magnesium zinc oxide (MgZn2O3) (space group I-4m2, No. 119), at p = 8 GPa; GGA-PBEsol; volume: 11 Å3/atom
Sr4Zr3PbO12 (space group Im-3m), on the lattice of Ba4Zr3PbO12; HSE; calculated E_g^dir: 3.962 eV
vanadium niobium antimonide (V2NbSb) (space group Ama2, No. 40), keeping the Ti2NbSb lattice; r²SCAN; N(E) within ~0.2 eV of E_F: 0.601 states/eV per atom
tantalum niobium hafnium carbide (Ta2Nb3HfC6) (space group P3m1, No. 156); HSE; N(E) within ~0.4 eV of E_F: 0.269 states/eV per atom
Na2Y2S2TeSe (space group Amm2, No. 38); DFT-LDA; electron effective mass m*: 0.34 m_e
Ga3InBAs5 (space group R3m, No. 160); r²SCAN; volume: 22 Å3/atom
beryllium cadmium selenide (Be2Cd3Se5) (space group R3m, No. 160); TASK; reciprocal of the direction-averaged inverse hole effective mass: 0.453 m_e
Cr2WNi9 intermetallic (space group P-3m1, No. 164); r²SCAN; calculated VBM–CBM gap: 0.0 eV
Mg6Ga3Si2Ge (space group C2); r²SCAN; minimum first-shell distance around Mg: 2.696 angstrom; maximum first-shell bond length around magnesium: 2.949 angstrom
Ga2Al2P3N (space group R3m); GGA-PBEsol; polycrystalline shear modulus in the Voigt-Reuss-Hill approximation: 49.95 GPa; Hill Young's modulus E_H: 128.1 GPa; elastic stiffness c11: 165.1 GPa; elastic stiffness c12: 65.71 GPa; elastic stiffness c13: 53.02 GPa
InYSTe (space group R3m, No. 160); optB86b-vdW; ΔH_f: -1.3 eV atom⁻¹
TaRh intermetallic (space group P21/m, No. 11); HSE; N(E) within ~0.2 eV of E_F: 0.506 states/eV per atom; mean Fermi velocity ⟨v_F⟩: 5.852 10⁵ m/s
MoIr3 intermetallic (space group P63/mmc, No. 194); SevenNet-0 (machine-learned potential); ΔH_f: -0.4 eV atom⁻¹
GaK2O2F (space group P-3m1, No. 164); PBE0; calculated VBM–CBM gap: 5.5 eV
Mg2ZnO3 (space group C2/m); GGA-PBEsol; calculated VBM–CBM gap: 3.0 eV
Mg2Cd3SSe4 (space group R3m), +1.5% biaxial strain in the (0001) plane; GGA-PBEsol (remark: doubtful); static relative permittivity: 9
WPt3 intermetallic (space group Pm-3m, No. 221); MACE-MPA-0 (machine-learned potential); ΔH_f: 0.0 eV atom⁻¹
La2IrAg (space group P21/m); PET-OMat-S (machine-learned potential); ΔH_f: -0.6 eV atom⁻¹
SbInSe2 (space group Cm, No. 8); r²SCAN; reciprocal of the direction-averaged inverse hole effective mass: 0.262 m_e
CaInVF6 (space group P312), -1.5% uniaxial strain along [0001]; GGA-PBEsol; magnetic moment: 0.2 μB per atom
WZr3Si3Ge (space group Pm); GGA-PBEsol; mean distance between the zirconium site and the 12 closest atoms: 2.986 angstrom
Mg3Se2Te (space group I-4m2, No. 119); GGA-PBEsol (remark: doubtful); κ_l,avg (300 K): 8.132 W m-1 K-1; mean phonon thermal conductivity κ_ph at room temperature, excluding phonon-isotope scattering: 8.488 W m-1 K-1
Sr3ZnN (space group Pm-3m); r²SCAN; volume: 29 Å3/atom
MoNb2CN2 (space group I4/mmm); r2SCAN-L; N(E) within ~0.2 eV of E_F: 0.570 states/eV per atom
Mg4ZnS3Se2 (space group R3m), +0.5% biaxial strain in the (0001) plane; vdW-DF-cx; volume: 24 Å3/atom
silver lithium lanthanum phosphide (AgLi2LaP2) (space group P-3m1, No. 164), -1.5% uniaxial deformation along [0001]; HSE; unit-cell parameter a: 4.283 angstrom; unit cell dimension c: 6.775 angstrom; density: 4.976 g/cc; average nearest-neighbor distance ⟨d_NN⟩: 2.658 angstrom; minimum first-shell distance around P: 2.570 angstrom; maximum first-shell bond length around phosphorus: 3.020 angstrom
ScAsO4 (space group P21/c, No. 14); PET-OMAD-S (machine-learned potential); polycrystalline shear modulus in the Voigt-Reuss-Hill approximation: 106.9 GPa; Hill Young's modulus E_H: 270.0 GPa; Poisson's ratio ν_H in the Hill approximation: 0.262; longitudinal wave velocity of the polycrystalline aggregate: 8.303 km/s; polycrystalline shear wave velocity: 4.713 km/s; θ_D from the mean sound velocity: 710.9 K
Ti3TeSe5 (space group P31m, No. 157); rVV10; ΔH_f: -1.0 eV atom⁻¹
InGa2SbAs4 (space group Pmm2), on the lattice of InGa2AlAs4; GGA-PBEsol; N(E) within ~0.2 eV of E_F: 0.372 states/eV per atom
yttrium vanadium oxide (YVO4) (space group I41/amd, No. 141), at p = 6 GPa; r²SCAN; relative volume change: -3.838 %
Ta2PtPd intermetallic (space group Cmmm, No. 65), (001)-plane biaxial strain: +0.5%; GGA-PBEsol; lowest optical-branch frequency at the BZ center (negative for an imaginary mode): 63.63 cm^-1
cadmium mercury zinc sulfide (Cd2HgZn3S6) (space group P3m1, No. 156), (10-10)-plane biaxial strain: -1%; GGA-PBEsol; strain energy: 1.451 meV per atom; mean biaxial stress (tension positive): -1.057 GPa